Simulation summary

Al2SeS2 (I41md), electrons by HSE06 + SOC → highest power factor normalised by the relaxation time at 600 K with a Seebeck coefficient of magnitude no less than 100 microvolts per K 6.8 ×10¹⁰ W/(m K² s), highest power factor normalised by the relaxation time at 900 K with a Seebeck coefficient of magnitude no less than 100 microvolts per K 13 ×10¹⁰ W/(m K² s)
ZrSe₃ (Cmcm), n-type carriers by HSE06 + SOC → maximum power factor divided by relaxation time at 300 K 21 ×10¹⁰ W/(m K² s), maximum power factor divided by relaxation time at 600 K 51 ×10¹⁰ W/(m K² s), maximum power factor divided by relaxation time at 900 K 100 ×10¹⁰ W/(m K² s)